Pd on Zr's site in monoclinic ZrO2 [P21/c] (net spin 1 μB at charge +1 and 0 μB at charge 0) was studied in r²SCAN (remark: the same atoms are lower as another defect; such values missed their lab check), where its energy of the effective phonon mode at charge +1, 1D configuration coordinate for the +1/0 transition equals 28 meV, its Franck–Condon relaxation energy in charge state 0 after a vertical transition from charge state +1 equals 0.81 eV, its Huang–Rhys factor in charge state 0, starting from the geometry of charge state +1 equals 18, its energy of the effective phonon mode at charge 0, 1D configuration coordinate for the +1/0 transition equals 35 meV and its emission linewidth at 0 K for electron capture by the +1 charge state equals 0.49 eV.